Calculated properties

Ti3InAl4N8 (titanium indium aluminum nitride) (P3m1) / DFT-PBEsol / heat of formation: -1.16 eV per atom
ordered Ta0.25Nb0.75Cr2 (P-4m2) / BEEF-vdW (remark: doubtful: it includes the strain energy of another functional's geometry) / heat of formation: -0.04 eV per atom
intermetallic CaMgIn (P-62m) / DFT-PBEsol / heat of formation: -0.36 eV per atom
ordered Ga0.75Al0.25Sb (Amm2) / DFT-r2SCAN / heat of formation: -0.23 eV per atom
Rb2TeCl4I2 (I4/m) / LAK (remark: doubtful: it includes the strain energy of another functional's geometry) / heat of formation: -1.37 eV per atom
V5Mo (Cmmm) / DFT-HSE06 / heat of formation: -0.06 eV per atom
L12 TiIr3 (Pm-3m) / DFT-HSE06 (remark: doubtful: it includes the strain energy of another functional's geometry) / heat of formation: -0.86 eV per atom
intermetallic WCrFeAl (F-43m) / OFR2 (remark: doubtful: it includes the strain energy of another functional's geometry) / heat of formation: -0.08 eV per atom